Simulation summary

adsorbed SbI$_3$ on alpha-cristobalite SiO$_2$(101), 4.9 single SiOH/nm², coverage 0.61 per nm², intact by r2SCAN+rVV10 → shortest hydrogen bond (O-H···I, from the surface's H to the acceptor) 2.71 Å, largest change in I-Sb bond length on adsorption 0.065 Å
(0001) face of ruthenium with 25% of its hcp hollows filled by oxygen in a 2×2 superstructure, surface Ru atom (bonded to O and 9 Ru, and to Cl of the adsorbate; 1.1 Å below the adsorbate-free surface's top heavy atom; one of 2 alike) beside intact adsorbed HfCl4, coverage 0.99 per nm² by r2SCAN ΔSCF on r2SCAN+rVV10 geometries (remark: its lab check passed, but had no case like this) → core-level Ru 3d5/2 binding energy (from the Fermi level, calibrated to one measured line) 280.06 eV, core-level Ru 3d5/2 binding-energy shift (relative to the substrate's own line) 0.06 eV, initial-state part of the Ru 3d5/2 shift (relative to the substrate's own line) 0.17 eV, final-state (screening) part of the Ru 3d5/2 shift (relative to the substrate's own line) -0.11 eV